Computed values

## W5Nb4 (space group C2/m, monoclinic)
PBEsol results
remark: without LO-TO splitting
highest phonon wavenumber at q = 0 (without LO–TO splitting): 261 cm⁻¹

## NaCdBi (space group F-43m, cubic)
PBEsol results
remark: doubtful; without LO-TO splitting
highest phonon wavenumber at q = 0 (without LO–TO splitting): 166 cm⁻¹

## AgZrSe2 (space group P-3m1)
HISS results
remark: without LO-TO splitting
highest phonon wavenumber at q = 0 (without LO–TO splitting): 249 cm⁻¹

## Au3Cu (space group Pm-3m, cubic), (110) biaxial strain, ε = -1%
r2SCAN results
remark: without LO-TO splitting
highest phonon wavenumber at q = 0 (without LO–TO splitting): 163 cm⁻¹

## Ir2SnPb3 (space group Pn-3m, cubic), +4.5% shear deformation between [001] and [110]
PBEsol results
remark: doubtful: the k-mesh, or the interpolation on it, may be too coarse; without LO-TO splitting
highest phonon wavenumber at q = 0 (without LO–TO splitting): 143 cm⁻¹

## Sc2SiGe (space group Amm2)
PET-OMAD-S (machine-learned potential) results
remark: without LO-TO splitting
highest phonon wavenumber at q = 0 (without LO–TO splitting): 340 cm⁻¹

## K2InBr5 (space group C2, monoclinic)
HSE06 results
remark: without LO-TO splitting
highest phonon wavenumber at q = 0 (without LO–TO splitting): 214 cm⁻¹

## In4N2PAs (space group Pm, monoclinic)
r2SCAN results
remark: without LO-TO splitting
highest phonon wavenumber at q = 0 (without LO–TO splitting): 499 cm⁻¹

## Cd3SnS3Se (space group R3m)
r2SCAN results
remark: without LO-TO splitting
highest phonon wavenumber at q = 0 (without LO–TO splitting): 256 cm⁻¹

## ordered In0.5Al0.25Ga0.25S (space group I-42m, tetragonal), lattice fixed to that of In2AlGaSe4
r2SCAN results
remark: without LO-TO splitting
highest phonon wavenumber at q = 0 (without LO–TO splitting): 452 cm⁻¹

## Ca4PI5 (space group C2/m, monoclinic)
r2SCAN results
remark: without LO-TO splitting
highest phonon wavenumber at q = 0 (without LO–TO splitting): 268 cm⁻¹

## CdZn2S2Se (space group C222, orthorhombic), +1.5% biaxial strain parallel to (001), zero out-of-plane strain
PET-MAD-S 1.6 (machine-learned potential) results
remark: without LO-TO splitting
highest phonon wavenumber at q = 0 (without LO–TO splitting): 306 cm⁻¹